## hexagonal Ti4GaC2Se (space group P-6m2), Nb at the Ti position (NbTi) (site 2 of 2), 1 in every 16 substituted
rev-vdW-DF2 results
density of electronic states g(E) within roughly 0.4 eV on either side of the Fermi level: 0.345 states/eV per atom